Simulation summary

Q: What does r²SCAN give for a (110) slab of MgY$_2$Sc (space group P4/mmm) (12.4 Å thick)?
A: The WF is 3.07 eV.

Q: What does rVV10 give for a freestanding sheet of V$_2$SnPt$_2$Se$_{10}$ (space group Cm) (1-layer)?
A: The WF is 5.52 eV.

Q: What does EV93 give for a (110) slab of PtAgCu$_2$ (space group P4/mmm) (7.9 Å thick)?
A: The WF is 4.12 eV.

Q: What does HSE06 give for a (110) slab of La$_3$Ag$_4$Sn$_2$Ge$_2$ (space group C2/m) (19.4 Å thick)?
A: The WF is 3.57 eV.

Q: What does r²SCAN give for a (001)-oriented slab of MoRu$_6$ (thickness ≈ 12 Å, indexed as {210} in the underlying cubic cell, Fe substituted for the outermost Ru)?
A: The WF is 4.13 eV.

Q: What does r²SCAN give for a (110) slab of ordered In$_{0.6}$Ga$_{0.4}$Te (space group I4/mmm) (12.1 Å thick)?
A: The WF is 4.53 eV.

Task: estimate the PBEsol result for a (100) slab of Ta$_2$Ru$_5$As (space group Pbam) (5.4 Å thick).
Answer: WF 4.30 eV

Task: estimate the r²SCAN result for a (10-10) slab of Mn$_6$Ge$_2$P (space group P-62m) (21.9 Å thick).
Answer: WF 4.27 eV

Q: What does PBEsol give for a (100) slab of SrRhSn (space group P4/nmm) (9.0 Å thick)?
A: The WF is 3.17 eV.

Q: What does HSE06 give for a (11-20)-oriented slab of Y$_4$C$_2$Te (film thickness ~7 Å, plane indexed on the ordered lattice, Se replacing the outermost Te atoms) (remark: doubtful)?
A: The WF is 2.69 eV.

Task: estimate the mBEEF result for a (110) slab of BaSr$_2$Pd$_2$ (space group Cmc2$_1$) (13.2 Å thick).
Answer: WF 2.56 eV

Task: estimate the r2SCAN+SOC result for a (100) slab of Sr$_4$Sb$_2$N (space group I4/mmm) (12.6 Å thick).
Answer: WF 3.43 eV